GaY (Cmcm) / r2SCAN / mass density 5.51 g/cc / cohesive energy 4.24 eV/atom / DOS at the Fermi level 0.53 per eV per atom
Hg5Cl4 (C2/m) / r²SCAN+rVV10 / mass density 7.86 g/cc / E_compound − E_competing phases 63 meV per atom / cohesive energy 1.59 eV/atom
LaCsGeTe4 (P2_1) / r2SCAN / computed VBM–CBM gap 1.05 eV
Zn2LaP2 (P-3m1) / r²SCAN+rVV10 / magnetic moment per atom 0.00 Bohr magnetons per atom
Lu2Ba3O5Te (P4/mmm) / r2SCAN / magnetic moment per atom 0.00 Bohr magnetons per atom
Si7AsH7 (P1) / G₀W₀@r²SCAN / computed direct–fundamental quasiparticle gap difference (G₀W₀, electron–hole interaction neglected) 0.00 eV
ScBH (R-3m) / r²SCAN+rVV10 / volume 9.4 A^3/atom
K2TeS2 (Imm2) / r2SCAN / maximum longitudinal piezoelectric modulus e_max 1.71 C m⁻² / largest longitudinal piezoelectric strain constant d33* 78.9 pC/N / highest longitudinal piezoelectric g coefficient 309.7 mV m/N / maximum shear piezoelectric coefficient over all crystal orientations 107.6 pC/N / hydrostatic piezoelectric coefficient dh 69.8 pC/N / maximum longitudinal thickness-mode coupling k_t² 50.7 %
NbAsBr (C2/m) / r²SCAN+D4 / formation enthalpy -0.78 eV/atom
SrInI (P-3m1) / r²SCAN+rVV10, from the Fermi surface / average plasma frequency 1.64 eV
Pd2BaP2 (P4/mmm) / r2SCAN / hyperbolic bandwidth 0.00 eV / chroma in the L*a*b* color space 1 / lightness index L* 63 / a* value 0.00 / color coordinate b* -1 / smallest principal value of ħω_p 3.46 eV
GaHg2LiSe4 (I-4) / r²SCAN+rVV10 / highest hole effective mass in any crystal direction 0.85 m₀ / energy separation between the highest and second-highest valence bands at the VBM k-point 0.00 eV / minimum energy separation to the next conduction band for states near the CBM 1.93 eV / smallest separation ΔE_min to the next band for near-edge hole states 0.00 eV